First-principles data

Q: What does r²SCAN give for TiW on amorphous SiO2 (remark: a learned potential made the glass)?
A: The Φ_m,eff is 3.731 eV and the work function Φ of the detached electrode is 3.519 eV.

Task: estimate the r²SCAN result for the largely disordered NiSr/a-HfO2 interface (remark: a learned potential made the glass; this method failed its lab check).
Answer: Φ_m,eff 3.323 eV

Q: What does r²SCAN give for the Nb3Zn/a-HfO2 interface (remark: a learned potential made the glass; this method failed a lab check: effective work function on HfO₂)?
A: The Φ_m,eff is 3.778 eV.

Q: What does r²SCAN give for the PtRu/a-HfSiO4 interface (remark: a learned potential made the glass; this method failed a lab check: effective work function on HfO₂)?
A: The Φ_m,eff is 5.153 eV.

Task: estimate the r²SCAN result for the largely disordered TcZr/a-ZrO2 interface, interfacial oxygen 7 nm⁻² (remark: a learned potential made the glass; this method failed its lab check).
Answer: Φ_m,eff 3.567 eV

Q: What does r²SCAN give for the Rh/a-ZrO2 interface (remark: a learned potential made the glass; this method failed a lab check: effective work function on HfO₂)?
A: The Φ_m,eff is 4.763 eV.

Task: estimate the r²SCAN result for the Sn3Al/a-ZrO2 interface (remark: a learned potential made the glass; this method failed a lab check: effective work function on HfO₂).
Answer: Φ_m,eff 3.777 eV

Q: What does r²SCAN give for largely disordered IrZr on amorphous ZrO2 with 7 O/nm² between them (remark: a learned potential made the glass; this method failed its lab check)?
A: The Φ_m,eff is 3.898 eV.

Q: What does r²SCAN give for WZr on amorphous Al2O3 (remark: a learned potential made the glass; this method failed a lab check: effective work function on HfO₂)?
A: The Φ_m,eff is 3.711 eV.

Q: What does r²SCAN give for the W3Zr/a-HfSiO4 interface (remark: a learned potential made the glass; this method failed a lab check: effective work function on HfO₂)?
A: The Φ_m,eff is 3.990 eV.

Q: What does r²SCAN give for the HfW/a-HfO2 interface (remark: a learned potential made the glass; this method failed a lab check: effective work function on HfO₂)?
A: The Φ_m,eff is 3.491 eV.

Task: estimate the r²SCAN result for the crystalline MoVN2/a-Al2O3 interface, interfacial oxygen 4.5 nm⁻² (remark: a learned potential made the glass; this method failed its lab check).
Answer: Φ_m,eff 5.523 eV

Task: estimate the r²SCAN result for the crystalline Ru3Ir/a-Al2O3 interface, interfacial oxygen 4.5 nm⁻² (remark: a learned potential made the glass; this method failed its lab check).
Answer: Φ_m,eff 5.784 eV

Q: What does r²SCAN give for the crystalline MoRu/a-ZrO2 interface, interfacial oxygen 4.5 nm⁻² (remark: a learned potential made the glass; this method failed its lab check)?
A: The Φ_m,eff is 4.346 eV.

Q: What does r²SCAN give for the largely disordered Mo3Ba/a-ZrO2 interface, interfacial oxygen 2 nm⁻² (remark: a learned potential made the glass; this method failed its lab check)?
A: The Φ_m,eff is 3.467 eV.

Task: estimate the r²SCAN result for the Ba3Tl/a-ZrO2 interface (remark: a learned potential made the glass; this method failed a lab check: effective work function on HfO₂).
Answer: Φ_m,eff 3.526 eV

Task: estimate the r²SCAN result for Al3Si on amorphous Al2O3 (remark: a learned potential made the glass; this method failed a lab check: effective work function on HfO₂).
Answer: Φ_m,eff 3.623 eV

Q: What does r²SCAN give for Ru3Fe on amorphous SiO2 (remark: a learned potential made the glass)?
A: The Φ_m,eff is 4.527 eV, the work function Φ of the detached electrode is 4.616 eV and the unrelaxed W_ad is 1.004 J m⁻².

Q: What does r²SCAN give for the crystalline ScZrN2/a-HfO2 interface, interfacial oxygen 4.5 nm⁻² (remark: a learned potential made the glass; this method failed its lab check)?
A: The Φ_m,eff is 4.395 eV.

Task: estimate the r²SCAN result for the largely disordered MgNb/a-ZrO2 interface, interfacial oxygen 7 nm⁻² (remark: a learned potential made the glass; this method failed its lab check).
Answer: Φ_m,eff 3.560 eV

Q: What does r²SCAN give for the Nb3Mo/a-Al2O3 interface (remark: a learned potential made the glass; this method failed a lab check: effective work function on HfO₂)?
A: The Φ_m,eff is 3.833 eV.

Q: What does r²SCAN give for the OsW/a-ZrO2 interface (remark: a learned potential made the glass; this method failed a lab check: effective work function on HfO₂)?
A: The Φ_m,eff is 4.258 eV.

Task: estimate the r²SCAN result for the largely disordered SrTl/a-HfO2 interface, interfacial oxygen 4.5 nm⁻² (remark: a learned potential made the glass; this method failed its lab check).
Answer: Φ_m,eff 3.457 eV

Task: estimate the r²SCAN result for crystalline Au3Pd on amorphous HfO2 with 7 O/nm² between them (remark: a learned potential made the glass; this method failed its lab check).
Answer: Φ_m,eff 6.773 eV

Task: estimate the r²SCAN result for Ir3Sc on amorphous HfSiO4 (remark: a learned potential made the glass; this method failed a lab check: effective work function on HfO₂).
Answer: Φ_m,eff 4.331 eV

Task: estimate the r²SCAN result for the crystalline W/a-HfO2 interface (remark: a learned potential made the glass; this method failed its lab check).
Answer: Φ_m,eff 3.946 eV

Q: What does r²SCAN give for largely disordered PtY on amorphous HfO2 with 7 O/nm² between them (remark: a learned potential made the glass; this method failed its lab check)?
A: The Φ_m,eff is 3.941 eV.

Q: What does r²SCAN give for the TcSi3/a-ZrO2 interface (remark: a learned potential made the glass; this method failed a lab check: effective work function on HfO₂)?
A: The Φ_m,eff is 3.881 eV.

Q: What does r²SCAN give for crystalline Re3Ir on amorphous HfO2 (remark: a learned potential made the glass; this method failed its lab check)?
A: The Φ_m,eff is 4.347 eV.

Q: What does r²SCAN give for the HfNi/a-ZrO2 interface (remark: a learned potential made the glass; this method failed a lab check: effective work function on HfO₂)?
A: The Φ_m,eff is 3.709 eV.

Task: estimate the r²SCAN result for the Zr3La/a-HfO2 interface (remark: a learned potential made the glass; this method failed a lab check: effective work function on HfO₂).
Answer: Φ_m,eff 3.275 eV

Q: What does r²SCAN give for largely disordered Hf3Ba on amorphous ZrO2 (remark: a learned potential made the glass; this method failed its lab check)?
A: The Φ_m,eff is 3.602 eV.